Formula	Symmetry	Case	Method	Remark	Result
MnGaAl₂	No. 139	-	PET-OMat-S (machine-learned potential)	-	c44 59.61 GPa; Voigt-Reuss-Hill Poisson ratio ν_VRH 0.236; speed of sound (longitudinal, polycrystalline) 6.191 km s⁻¹; shear sound speed (polycrystalline) 3.639 km s⁻¹; Debye temperature derived from elastic moduli 495.4 K
SrSnTe₂	No. 166	-	GW (G₀W₀@r2SCAN)	-	calculated E_gap 1.79 eV
Be₃ZnSe₄	No. 38	-	vdW-DF2	-	calculated E_gap 2.40 eV
VCo	No. 221	-	optB86b-vdW	-	V/N 11.8 Å³ per atom
MgBe₃Se₄	No. 186	-	r2SCAN	-	harmonic average of the effective mass of holes over crystal directions 0.537 mₑ; max. Γ phonon freq. (computed cell) 527.2 cm^-1; excess enthalpy over a mechanical mixture of P63mc MgSe and P63mc BeSe 52.95 meV/atom
Zn₆S₂TeSe₃	No. 1	+1.5% uniaxial strain along [001], other dimensions held	r2SCAN	-	static dielectric constant κ 9.7
Cs₄BeSb₂	No. 166	-	PBEsol	-	static dielectric constant κ 8.6
Hf₂TiSiC₄	No. 156	-	PBEsol	-	harmonic average of the effective mass of holes over crystal directions 2.956 mₑ; isotropic shear modulus μ (Hill approximation) 45.75 GPa; Young's modulus (Voigt–Reuss–Hill average) 125.7 GPa; c11 243.4 GPa; c12 121.8 GPa
CuAl₄	No. 166	on the lattice of AgAl4	BEEF-vdW	-	near-Fermi-level density of states (DOS, window half-width ≈ 0.2 eV) 0.408 states/eV per atom; polarization-averaged intraband plasma energy 8.845 eV; free-carrier plasma energy in the ab plane 9.137 eV; c-axis Drude plasma frequency 8.229 eV; orientation-averaged ρλ product 7.700 10⁻¹⁶ Ω m²; basal-plane ρλ 7.210 10⁻¹⁶ Ω m²
Ge₃Si₆C	No. 160	-	PET-OMAD-S (machine-learned potential)	-	lowest optical phonon frequency at Γ (imaginary shown as negative) 56.13 cm^-1
Li₂HfI₆	No. 148	-	vdW-DF3-opt2	without LO-TO splitting	highest-frequency Γ mode without LO–TO splitting 239 cm^-1
LiK₂AlCl₆	No. 225	-	SevenNet-0 (machine-learned potential)	-	speed of sound (longitudinal, polycrystalline) 4.479 km s⁻¹; shear sound speed (polycrystalline) 2.460 km s⁻¹; Debye temperature derived from elastic moduli 282.2 K